First-principles data

Formula & Symmetry & System & Theory & Calculated band gap [eV] & experiment \\
\hline
CuPdO2 & C2/m & on the lattice of PdAgO2 & r2SCAN meta-GGA & 0.0 & - \\
cubic boron arsenide & - & +1% uniaxial strain along [001] & evGW0@r2SCAN & 1.9 & unstrained BAs (zincblende, F-43m): band gap 1.82 eV \\
NaGeAs & R3m & - & HSE06 hybrid DFT & 0.8 & - \\
BiAlO4 & Cmmm & - & HSE12 & 1.9 & - \\
Sc3B4 & Immm & - & rSCAN & 0.0 & - \\
AcCsTe2 & R-3m & - & r2SCAN meta-GGA & 2.2 & - \\
BiAgCaBa & F-43m & - & GW (G0W0@HSE06) & 0.4 & - \\
ZnIn2GeO6 & P-3m1 & - & HSE06+D3(BJ) & 0.7 & - \\
Mg3Pd2 & P-3m1 & - & r2SCAN meta-GGA & 0.0 & - \\
Ca3N2 (calcium nitride) & P6_3/mmc & - & DFT-LDA & 0.7 & Ca3N2 (α, anti-bixbyite, Ia-3): band gap 1.55 eV \\
InGaV2As4 & Amm2 & - & r2SCAN+rVV10 & 0.0 & - \\
La2AlGe & C2 & - & HSE03 & 0.0 & - \\
AlIn3O4 & Amm2 & - & PBEsol+D3(BJ)-ATM & 1.4 & - \\
SnCoCl5F & P1 & at 0.5 GPa & HISS & 4.3 & - \\
AlIn5NP5 & Cm & - & DFT-LDA & 0.0 & - \\
VNb2Zr2N5 & P3m1 & - & rSCAN & 0.0 & - \\